Task: estimate the r2SCAN ΔSCF on r2SCAN+rVV10 geometries result for a surface Mo atom (bonded to 10 Mo, and to Cl of the adsorbate; level with the adsorbate-free surface's top heavy atom; one of 7 alike) beside reacted Si(nPr)Cl3 (split into C3H7Si (on Mo) and 3 × Cl (on Mo)) on clean Mo(110) (adsorbate coverage of 0.89 per nm²) (remark: its lab check passed, but had no case like this; other products may be lower).
Answer: core-level Mo 3d5/2 binding energy (from the Fermi level, calibrated to one measured line) 227.73 eV, core-level Mo 3d5/2 binding-energy shift (relative to the substrate's own line) -0.17 eV, initial-state part of the Mo 3d5/2 shift (relative to the substrate's own line) -0.01 eV and final-state (screening) part of the Mo 3d5/2 shift (relative to the substrate's own line) -0.16 eV